Calculated properties

compound  symmetry  system  functional  surface energy relative to the bulk and H2 molecules [J/m²]
Si5 Sn1(0 1 0) surface  Imm2  17.8 Å film, hydrogen-capped  r2SCAN meta-GGA  0.148
Ge1 Si4 Sn1(0 1 0) surface  Imm2  8.1 Å film, hydrogen-capped  PET-OMat-S (machine-learned potential)  0.117
diamond cubic Sn(1 1 0) surface  -  11.6 Å film, hydrogen-capped  GGA-PBEsol  0.475
diamond-cubic Ge(0 0 1) surface  -  4.3 Å film, hydrogen-capped  DFT-LDA  0.261